{"compound": "Li2PtC2", "space_group": "P-3m1", "method": "hybrid DFT (HSE06)", "magnetic moment per atom [μB per atom]": 0.00}
{"compound": "Ba4Ir3O10", "space_group": "Cmce", "method": "DFT (r2SCAN)", "remark": "the magnetic order is undecided", "magnetic moment per atom [μB per atom]": 0.06}